DFT results

| crystal | symmetry | theory | result | measured |
|---|---|---|---|---|
| triclinic C15H17ClCuN2O2 | P-1, #2 | r2SCAN+rVV10 shifted to the HSE06 gap | static refractive index n(0) 1.80; electronic part of the relative permittivity (ε_el) 3.22; real part of the complex refractive index at 589 nm 1.85; birefringence in the long-wavelength limit 0.396; refractive-index anisotropy at 589 nm 0.450; V_d 20 | - |
| LiBSe3 | P-1 | r2SCAN shifted to the HSE06 gap | static refractive index n(0) 2.32; electronic part of the relative permittivity (ε_el) 5.40; real part of the complex refractive index at 589 nm 2.50; birefringence in the long-wavelength limit 0.765; refractive-index anisotropy at 589 nm 0.961; direct optical absorption onset E_onset at 1 μm⁻¹ 2.97 eV | - |
| orthorhombic KPb2F5 | Cmcm, #63 | r2SCAN shifted to the HSE06 gap | static refractive index n(0) 1.58; electronic part of the relative permittivity (ε_el) 2.51; real part of the complex refractive index at 589 nm 1.61; birefringence in the long-wavelength limit 0.004; refractive-index anisotropy at 589 nm 0.009; V_d 31 | - |
| orthorhombic CsNaP3 | Fmmm, #69 | r2SCAN+rVV10 shifted to the HSE06 gap | static refractive index n(0) 2.69; electronic part of the relative permittivity (ε_el) 7.26; real part of the complex refractive index at 589 nm 3.04; birefringence in the long-wavelength limit 0.937; refractive-index anisotropy at 589 nm 1.664; direct optical absorption onset E_onset at 1 μm⁻¹ 1.20 eV | - |
| monoclinic SrBSe3 | P21/c, #14 | r2SCAN+rVV10 shifted to the HSE06 gap | static refractive index n(0) 2.57; electronic part of the relative permittivity (ε_el) 6.63; real part of the complex refractive index at 589 nm 3.30; birefringence in the long-wavelength limit 0.634; refractive-index anisotropy at 589 nm 1.878; direct optical absorption onset E_onset at 1 μm⁻¹ 2.00 eV | - |
| YbZrSi2O7 | C2 | r2SCAN shifted to the HSE06 gap | static refractive index n(0) 1.99; electronic part of the relative permittivity (ε_el) 3.98; real part of the complex refractive index at 589 nm 2.81; birefringence in the long-wavelength limit 0.305; refractive-index anisotropy at 589 nm 1.386; direct optical absorption onset E_onset at 1 μm⁻¹ 2.05 eV | - |
| tetragonal KMnBr2F | P4/mmm, #123 | r2SCAN+U+rVV10 shifted to the HSE06 gap | static refractive index n(0) 1.76; electronic part of the relative permittivity (ε_el) 3.11; real part of the complex refractive index at 589 nm 1.80; birefringence in the long-wavelength limit 0.127; refractive-index anisotropy at 589 nm 0.141; V_d 34 | - |
| monoclinic NaGaCr2O8 | C2/m, #12 | r2SCAN shifted to the HSE06 gap | static refractive index n(0) 2.07; electronic part of the relative permittivity (ε_el) 4.27; real part of the complex refractive index at 589 nm 2.16; birefringence in the long-wavelength limit 0.060; refractive-index anisotropy at 589 nm 0.065; V_d 15 | - |
| triclinic LiCaP3O9 | P-1, #2 | r2SCAN shifted to the HSE06 gap | static refractive index n(0) 1.60; electronic part of the relative permittivity (ε_el) 2.56; real part of the complex refractive index at 589 nm 1.61; birefringence in the long-wavelength limit 0.029; refractive-index anisotropy at 589 nm 0.030; V_d 83 | - |
| monoclinic LiAgIrF6 | C2/c, #15 | r2SCAN shifted to the HSE06 gap | static refractive index n(0) 1.91; electronic part of the relative permittivity (ε_el) 3.64; real part of the complex refractive index at 589 nm 1.64; birefringence in the long-wavelength limit 0.361; refractive-index anisotropy at 589 nm 0.153; direct optical absorption onset E_onset at 1 μm⁻¹ 1.66 eV | - |
| Y6UO12 | R-3 | r2SCAN shifted to the HSE06 gap | static refractive index n(0) 1.95; electronic part of the relative permittivity (ε_el) 3.82; real part of the complex refractive index at 589 nm 1.99; birefringence in the long-wavelength limit 0.049; refractive-index anisotropy at 589 nm 0.052; V_d 38 | - |
| monoclinic cesium niobate | P21/c, #14 | r2SCAN shifted to the HSE06 gap | static refractive index n(0) 1.88; electronic part of the relative permittivity (ε_el) 3.55; real part of the complex refractive index at 589 nm 1.92; birefringence in the long-wavelength limit 0.038; refractive-index anisotropy at 589 nm 0.042; V_d 34 | - |
| monoclinic Tl2Cd2UO6 | C2/m, #12 | r2SCAN shifted to the HSE06 gap | static refractive index n(0) 2.20; electronic part of the relative permittivity (ε_el) 4.84; real part of the complex refractive index at 589 nm 2.29; birefringence in the long-wavelength limit 0.056; refractive-index anisotropy at 589 nm 0.067; V_d 17 | - |
| tetragonal tricalcium aluminate | I4/mmm, #139 | r2SCAN shifted to the HSE06 gap | static refractive index n(0) 1.79; electronic part of the relative permittivity (ε_el) 3.20; real part of the complex refractive index at 589 nm 1.81; birefringence in the long-wavelength limit 0.032; refractive-index anisotropy at 589 nm 0.034; V_d 50 | Ca3Al2O6 (cubic, Pa-3): refractive index = 1.71 (clinker mineral) |
| monoclinic LiSr2TcO6 | P21/c, #14 | r2SCAN shifted to the HSE06 gap | static refractive index n(0) 2.47; electronic part of the relative permittivity (ε_el) 6.12; real part of the complex refractive index at 589 nm 2.80; birefringence in the long-wavelength limit 0.006; refractive-index anisotropy at 589 nm 0.022; direct optical absorption onset E_onset at 1 μm⁻¹ 2.61 eV | - |
| monoclinic C4H2CuN2O2 | C2/c, #15 | r2SCAN+rVV10 shifted to the HSE06 gap | static refractive index n(0) 1.82; electronic part of the relative permittivity (ε_el) 3.32; real part of the complex refractive index at 589 nm 1.87; birefringence in the long-wavelength limit 0.265; refractive-index anisotropy at 589 nm 0.302; V_d 22 | - |